DFT results

formula  symmetry  method  result
SrBiO2I  Cmcm  DFT (r2SCAN)  electron density-of-states effective mass 0.90 m_0; conduction-band effective DOS at 300 K 2.1e+19 cm^-3; energy separation to the next conduction band 0.49 eV; hole effective mass 2.2 m_0; hole density-of-states effective mass 3.7 m_0; N_V (300 K) 1.8e+20 cm^-3
triclinic Li2NpMo2O10  P-1, triclinic  DFT (r2SCAN)  electron density-of-states effective mass 7.4 m_0; conduction-band effective DOS at 300 K 5e+20 cm^-3; separation between the lowest conduction band and the next one of the same spin 0.03 eV; energy separation to the opposite-spin conduction band minimum 0.33 eV; hole density-of-states effective mass 27 m_0; N_V (300 K) 3.6e+21 cm^-3
triclinic C17H16F2O2  P-1, triclinic  r²SCAN+rVV10  electron density-of-states effective mass 6.2 m_0; conduction-band effective DOS at 300 K 3.9e+20 cm^-3; energy separation to the next conduction band 0.08 eV; hole effective mass 8.3 m_0; hole density-of-states effective mass 7.0 m_0; N_V (300 K) 4.6e+20 cm^-3
C18H15BrNO3P  P-1  r²SCAN+rVV10  electron density-of-states effective mass 6.9 m_0; conduction-band effective DOS at 300 K 4.6e+20 cm^-3; energy separation to the next conduction band 0.01 eV; hole effective mass 34 m_0; hole density-of-states effective mass 9.4 m_0; N_V (300 K) 7.2e+20 cm^-3
Ca3Al2N4  C2/m  DFT (r2SCAN)  electron density-of-states effective mass 0.41 m_0; conduction-band effective DOS at 300 K 6.6e+18 cm^-3; energy separation to the next conduction band 1.94 eV; hole effective mass 1.3 m_0; hole density-of-states effective mass 3.6 m_0; N_V (300 K) 1.7e+20 cm^-3
cubic K2NiF6  Fm-3m, cubic  r²SCAN+U  electron density-of-states effective mass 6.3 m_0; conduction-band effective DOS at 300 K 4e+20 cm^-3; energy separation to the next conduction band 0.21 eV; hole effective mass 7.6 m_0; hole density-of-states effective mass 21 m_0; N_V (300 K) 2.5e+21 cm^-3
rhombohedral Na2LiIrCl6  R3, rhombohedral  DFT (r2SCAN)  electron density-of-states effective mass 15 m_0; conduction-band effective DOS at 300 K 1.4e+21 cm^-3; energy separation to the next conduction band 0.03 eV; hole effective mass 5.8 m_0; hole density-of-states effective mass 15 m_0; N_V (300 K) 1.4e+21 cm^-3
orthorhombic CdNpO4  Cmmm, orthorhombic  DFT (r2SCAN)  electron density-of-states effective mass 4.3 m_0; conduction-band effective DOS at 300 K 2.2e+20 cm^-3; separation between the lowest conduction band and the next one of the same spin 0.05 eV; hole density-of-states effective mass 24 m_0; N_V (300 K) 2.9e+21 cm^-3; energy separation to the next valence band of the same spin 0.67 eV
monoclinic Cs3FeO3  P21/c, monoclinic  r²SCAN+U  electron density-of-states effective mass 0.69 m_0; conduction-band effective DOS at 300 K 1.4e+19 cm^-3; separation between the lowest conduction band and the next one of the same spin 0.08 eV; hole density-of-states effective mass 21 m_0; N_V (300 K) 2.3e+21 cm^-3; energy separation to the next valence band of the same spin 0.00 eV
rhombohedral RbHoSeS  R3m, rhombohedral  r²SCAN+rVV10  electron density-of-states effective mass 1.3 m_0; conduction-band effective DOS at 300 K 3.8e+19 cm^-3; energy separation to the next conduction band 2.56 eV; hole effective mass 0.78 m_0; hole density-of-states effective mass 1.6 m_0; N_V (300 K) 5.2e+19 cm^-3
orthorhombic Cs2CuBr2Cl2  Cmce, orthorhombic  r²SCAN+rVV10  electron density-of-states effective mass 6.9 m_0; conduction-band effective DOS at 300 K 4.5e+20 cm^-3; separation between the lowest conduction band and the next one of the same spin 0.00 eV; energy separation to the opposite-spin conduction band minimum 3.21 eV; hole effective mass 2.7 m_0; hole density-of-states effective mass 2.3 m_0
monoclinic BaCdP4O12  P21/c, monoclinic  DFT (r2SCAN)  electron density-of-states effective mass 0.56 m_0; conduction-band effective DOS at 300 K 1.1e+19 cm^-3; energy separation to the next conduction band 0.48 eV; hole density-of-states effective mass 20 m_0; N_V (300 K) 2.2e+21 cm^-3; energy offset between the first and second valence bands 0.00 eV